Simulation summary

GaAs channel with an a-B0.9Si0.1O1.13N0.28 dielectric; dielectric-dependent PBE0 (remark: a learned potential made the glass; this method failed its lab check); calculated insulator gap 8.468 eV
interface between TiAl(101) and rhombohedral perovskite-type LaAlO3(11−20); r²SCAN+rVV10 (remark: this method failed a lab check: a work of adhesion's change between two substrates); work of separation 1.83 J/m²; work of adhesion (at most twice the metal's surface energy) 1.83 J/m²; contact angle 96 degrees
K2Pt(110) grown on Y2MoO6(010); r²SCAN+rVV10 with HSE06 band edges; valence offset (film less substrate) 2.30 eV; conduction offset (film less substrate) 0.79 eV
SrxCa1−xSnO3 (x = 0.5)/K0.5Ag0.5Ta0.5Nb0.5O3 heterostructure on KTaO3(001); a dielectric-dependent hybrid + SOC (remark: this method failed a lab check: barrier for electrons); electron barrier from the first layer into the second -0.611 eV
C2/m Ga4GeO8(001) on P-3m1 SrMg2N2(0001); r²SCAN+rVV10; work of separation 1.24 J/m²; shortest distance across 1.93 Å; interface dipole 1.92 eV
interface between La5Si3 and Si(111), with Er segregation; r²SCAN; interface energy -0.24 J/m²
P-3m1 SrZn2P2(10-11) on Pmc21 AlInN2(100) [wurtzite (11-20)]; r²SCAN+rVV10; work of separation 1.47 J/m²; shortest distance across 1.94 Å; interface dipole -0.48 eV
monolayer ZrNCl on 1T-TaSe2; r²SCAN+rVV10; unrelaxed work of separation 0.242 J/m²; spacing 3.327 Å; work function of the contact 4.842 eV
TeO2(101) grown on rhombohedral Ga2O3(0001); r²SCAN+rVV10 with HSE06 band edges; valence offset (film less substrate) -0.19 eV; conduction offset (film less substrate) -0.70 eV
largely disordered IrLa/a-Al2O3, with 2 interfacial O atoms per nm²; r²SCAN (remark: a learned potential made the glass; this method failed its lab check); effective work function 3.362 eV
KZnF3(110) with a CaAg(001) overlayer; r²SCAN+rVV10; shortest distance across 2.14 Å; interface dipole -1.00 eV
Ag3Zn/a-HfSiO4; r²SCAN (remark: a learned potential made the glass; this method failed a lab check: effective work function on HfO₂); effective work function 4.098 eV